DFT results

We ran r2SCAN+rVV10 + harmonic transition-state theory on rescaled r2SCAN geometries and vibrations on B_i diffusion in tetragonal AlTiN2 (I4_1/amd, no. 141) (on the way B takes a site of N and pushes that atom out, in the slowest direction, along [001]) (remark: not checked against measurements; most of the impurity would be trapped at vacancies, so a measured diffusivity would be lower) and found that its log₁₀[D(100 °C)/(m² s⁻¹)] is -18.3, its log₁₀[D(400 °C)/(m² s⁻¹)] is -12.7, its log₁₀[D(800 °C)/(m² s⁻¹)] is -10.2, its effective activation energy of diffusivity, −k_B d(ln D)/d(1/T), at 400 °C is 0.92 eV and its log10 D_0 (D_0 in m²/s, T = 400 °C) is -5.9.